crystal, space group, case, functional, remark, hole mass (harmonic mean over directions) [m_e]
monoclinic BaSrZrTiO6, Pm, "(1,1) superlattice", LAK, doubtful, 1.380
triclinic Ge2SnSiO8, P1, "(2,2) superlattice", DFT (PBEsol), -, 3.718
monoclinic Cs4LiAgBi2, C2/m, "(1,1) superlattice", DFT (PBE), -, 1.459
La2Br3Cl3, P-6, 1 + 1 superlattice, DFT (PBEsol), doubtful, 1.000